First-principles data

| Compound | System | Functional | Remark | O 1s binding energy shift relative to the average inside the defect-free amorphous InGa₃Zn₂O₈ [eV] |
|---|---|---|---|---|
| all-amorphous HfO₂-on-InGa₃Zn₂O₈ stack | O atom (bonded to 2 Ga at 1.87 to 1.89 Å and 1 Ti at 2.12 Å; bonded to the added Ti; 4.1 Å into the amorphous InGa3Zn2O8 from the interface) at Ti on Ga's site with added H (charge +2; 2.7 Å into the amorphous InGa3Zn2O8 from the interface) in a stack | r²SCAN ΔSCF on HSE06 geometries | atoms' shifts narrowly missed their lab check; one small model of the interface; includes a wider rearrangement of the stack | -0.19 |